crystal & method & remark & refractive index at 633 nm \\
\hline
a-Si$_{0.74}$N$_{0.17}$O$_{0.09}$ (2.383 g/cm3) & r2SCAN with HSE06's shift & a learned potential made the glass; this method failed a lab check: refractive index & 3.537 \\
amorphous silicon-nitrogen (82 at.% Si and 18 at.% N, 2.454 g/cm3) & r2SCAN with HSE06's shift & a learned potential made the glass; this method failed a lab check: refractive index & 3.593 \\
a-SiH (atomic ratio Si:H = 52:48, 1.769 g/cm3) & r2SCAN with HSE06's shift & a learned potential made the glass; this method failed a lab check: refractive index & 2.872 \\
a-Al$_{0.56}$P$_{0.24}$Si$_{0.13}$La$_{0.07}$O$_{x}$ & r2SCAN with HSE06's shift & a learned potential made the glass & 1.617 \\